Calculated properties

| Crystal | Symmetry | Functional | Result |
|---|---|---|---|
| NaTlMoBr6 | P-31c, No. 163 | r2SCAN+U+rVV10 | largest sphere-integrated spin magnetic moment 2.23 Bohr magnetons |
| Ru2VGa | Fm-3m | r2SCAN meta-GGA | Ga 4p orbital occupancy per atom 2.3; centroid of the occupied Ga 4p PDOS (EF = 0) -4.09 eV |
| Tl3PaV2S6 | C2/m | r2SCAN meta-GGA | mean atomic spin moment of vanadium including its induced spin density 3 Bohr magnetons |
| Ba2PtInO6 | Fm-3m | r2SCAN meta-GGA | dip position in the reflection spectrum 600 nm; reflectivity at the bottom of the spectral dip 14 % |
| Ca3LaAu2 | Pmc21, No. 26 | r2SCAN meta-GGA | unscreened Drude plasma frequency ħω_p 1.98 eV; minimum unscreened ħω_p over polarizations 1.47 eV; lowest plasmon excitation energy 3.85 eV; transparency window width above the plasmon energy 0.00 eV; quasi-static Q_LSPR (−ε1/ε2) at 633 nm 0.74; opaque-surface solar absorptance α_sol 35 % |
| CuTa2Te4 | Pm | r2SCAN meta-GGA | interband ε2 at 3 eV 10; interband ε2 at 5 eV 12 |
| CaY2ScSe4 | P2/m, No. 10 | r2SCAN meta-GGA | C_abs/V of a small sphere in water (400–700 nm) 30 μm²/μm³; C_abs/V of a small sphere in water (700–1350 nm) 18 μm²/μm³ |
| Hf2S3 | R-3, No. 148 | r2SCAN meta-GGA | hyperbolic bandwidth 0.07 eV; mean ε2 over 800–2500 nm (interband only, no Drude term) 17 |
| Na2HAsO4 | P21, No. 4 | r2SCAN meta-GGA | energy above the convex hull 0.0 meV atom⁻¹; cohesion energy 4.01 eV per atom; mass density 3.12 g cm⁻³ |
| K4Ce3AgS8 | R-3m, No. 166 | r2SCAN+rVV10 | E_f -1.8 eV per atom |
| MgZr2Pd3 | P4/mmm, No. 123 | r2SCAN meta-GGA | elastic shear modulus 25.7 GPa; E-modulus 71.8 GPa; Poisson's ratio 0.40; mass density 8.19 g cm⁻³; incompressibility K 116 GPa; universal anisotropy index A^U 3.0 |
| Ti8IrSn2 | Immm, No. 71 | r2SCAN meta-GGA | plasma energy 1.48 eV; rms Fermi velocity ⟨v_F²⟩^(1/2) 1.33 ×10⁵ m/s; bulk resistivity × electron mean free path 32.4 ×10⁻¹⁶ Ω m²; minimum plasma frequency 1.06 eV; ħω_p (max) 1.69 eV; product of bulk resistivity and mean free path (ρ0λ) along the optimal axis 26.4 ×10⁻¹⁶ Ω m² |
| calcium metaphosphate | Cc, No. 9 | r2SCAN + SOC | electronic band gap at the r2SCAN+SOC level 6.52 eV |
| Sr3Ta6Si4O26 | P-62m, No. 189 | r2SCAN shifted to the HSE06 gap | direct absorption onset at α = 1 μm⁻¹ 5.13 eV; theoretical blueshift of the absorption onset from the bandgap 0.38 eV; direct absorption onset at α = 10 μm⁻¹ 5.48 eV; α_direct at λ = 589 nm 0.00 per μm; limiting efficiency of a 0.5-micrometre-thick solar cell based on the direct absorption spectrum 0.0 % |
| Tl4PbTe3 | I4/mcm | r2SCAN+rVV10 | Te 5s orbital occupancy per atom 1.8; occupied Te 5s band centre relative to the VBM -10.77 eV; Te 5p orbital occupancy per atom 4.3; occupied Te 5p band centre relative to the VBM -2.10 eV |
| AcGa(PO4)2 | P-3, No. 147 | r2SCAN meta-GGA | atomic volume 12 Å3/atom |